DFT results

Within r2SCAN+rVV10, a neutral Cs vacancy in CsAuO [I4/mmm] (Cs-rich) is found to have an E_f (unrelaxed) of 3.73 eV.
Within r2SCAN+rVV10, the (0001) facet of ordered W₀.₂₅Mo₀.₇₅Se₂ [P6̄m2] (terminated by Se over Mo, Se, Se, Mo, Se, Se and W, from the bulk band edges) is found to have an EA of 4.2 eV.
A vacancy on the N sublattice (V_N) in beta-silicon nitride [P6₃/m] was studied in HSE06 hybrid DFT, where its (-1/-2) thermodynamic transition level above the valence band edge equals 5.05 eV, its (-1/-2) thermodynamic transition level below the conduction band edge equals 0.73 eV, its (-2/-3) thermodynamic transition level above the valence band edge equals 5.42 eV and its (-2/-3) thermodynamic transition level below the conduction band edge equals 0.36 eV.
Within r2SCAN meta-GGA, the (331) facet of cubic rubidium hexafluorotitanate (terminated by 2 F over RbF) is found to have an E − E_VBM of occupied surface states of 0.35 eV and a direction-averaged surface stress (tensile positive) of 0.0 N/m.